First-principles data

| Compound | Symmetry | System | Theory | Remark | Result |
|---|---|---|---|---|---|
| α-cristobalite SiO$_2$(101) slab with single (Q3) silanols at a coverage of 4.9 nm⁻² | - | C atom (in a molecule with no bond to the surface; bonded to H and 2 C; one of 2 alike) of intact adsorbed Ni(acac)2, coverage 0.61 per nm² | r2SCAN on r2SCAN+rVV10 geometries | - | ground-state partial charge on C from Bader analysis 0.13 e; Bader charge of C with the core hole (hole charge included) -1.26 e; increase in the adsorbate's Bader electron population with the core hole (an overestimate of the charge transfer) 0.08; max–min spread in initial-state C 1s chemical shifts among like atoms 0.27 eV |
| hydroxylated m-ZrO$_2$($\bar{1}$11) at a bridging OH coverage of 4.5 nm⁻² | - | C atom (bonded to O and Co; one of 2 alike) of intact adsorbed CoCp(CO)2, coverage 0.75 per nm² | r2SCAN on r2SCAN+rVV10 geometries | less sure, as electrons probably drifted into a level that the hole pulls down | Bader charge of C with the core hole (hole charge included) 0.37 e; increase in the adsorbate's Bader electron population with the core hole (an overestimate of the charge transfer) 0.12 |
| tetragonal CuAl$_2$ | I4/mcm, tetragonal | interstitial-interstitial C–F complex, θ phase structure, 96-site supercell, 3.85 Å apart, sharing 1 host neighbour, C beside 5 Al, F beside 2 Al | DFT-r2SCAN | leaves out electrons at density maxima between the atoms | C Bader charge -2.91 e; F Bader charge -1.02 e |
| bare TiO$_2$ rutile (110) surface | - | C atom (in C5HF6O2; bonded to H and 2 C) of reacted hexafluoroacetylacetone (enol) (split into C5HF6O2 (on Ti) and H (on O)), coverage 0.87 per nm² | r2SCAN on r2SCAN+rVV10 geometries | other products may be lower | ground-state partial charge on C from Bader analysis 0.13 e; Bader charge of C with the core hole (hole charge included) -1.24 e; increase in the adsorbate's Bader electron population with the core hole (an overestimate of the charge transfer) 0.21 |
| hexagonal NbSi$_2$ | P6$_2$22, hexagonal | C at a vacancy trap on the Nb sublattice, C next to 4 Si | DFT-r2SCAN | - | C Bader charge -2.52 e; carbon atomic volume V from Bader partitioning 14.5 Å3 |
| bare Cu(111) | - | C atom (bonded to 3 H and C; one of 2 alike) of intact adsorbed ZnEt2, coverage 0.67 per nm² | r2SCAN on r2SCAN+rVV10 geometries | at best metastable, as a reacted form is lower | ground-state partial charge on C from Bader analysis -0.04 e; Bader charge of C with the core hole (hole charge included) -1.08 e; increase in the adsorbate's Bader electron population with the core hole (an overestimate of the charge transfer) 0.40 |
| Ge(100)-(2×1), with one H on each dimer atom | - | C atom (in C4H10AlO; bonded to H, O and 2 C) of the adsorbed product of the step Ge-H* + AlMe2(OiPr) → Ge-AlMe(OiPr)* + CH4, coverage 0.78 per nm² | r2SCAN on r2SCAN+rVV10 geometries | the product may have lower forms | ground-state partial charge on C from Bader analysis 0.55 e; Bader charge of C with the core hole (hole charge included) -0.55 e; increase in the adsorbate's Bader electron population with the core hole (an overestimate of the charge transfer) 0.15 |
| hydroxylated α-Al$_2$O$_3$(0001) slab carrying 15.3 bridging OH groups per square nanometer of surface | - | C atom (in a molecule with no bond to the surface; bonded to H and 2 C; one of 5 alike) of intact adsorbed benzaldehyde, coverage 0.73 per nm² | r2SCAN on r2SCAN+rVV10 geometries | - | ground-state partial charge on C from Bader analysis 0.02 e; max–min spread in initial-state C 1s chemical shifts among like atoms 0.14 eV |